Computed values

| formula | symmetry | functional | vibrational free energy at 50 K [meV per atom] | vibrational free energy at 100 K [meV per atom] | vibrational free energy at 200 K [meV per atom] | vibrational free energy at 298 K [meV per atom] | vibrational free energy at 600 K [meV per atom] | vibrational free energy at 1000 K [meV per atom] |
|---|---|---|---|---|---|---|---|---|
| delafossite AgFeO2 | No. 166 | r2SCAN+U | 57 | 54 | 42 | 23 | -76 | -264 |
| Ag2ScInSe4 | I-4 | r2SCAN+rVV10 | 22 | 14 | -15 | -55 | -222 | -504 |
| Ca2BiHfO6 | R3 | DFT (r2SCAN) | 54 | 52 | 41 | 22 | -75 | -262 |
| Ba4O3F2 | C2/m | DFT (r2SCAN) | 31 | 27 | 6 | -25 | -162 | -404 |